According to TPSS, WPbO$_3$ (space group Pm$\bar{3}$m, no. 221) has a volume of 12.9 Å3/atom.
According to PBEsol, BiCu$_3$S$_4$ (space group I$\bar{4}$2m, no. 121) has a volume of 19.7 Å3/atom.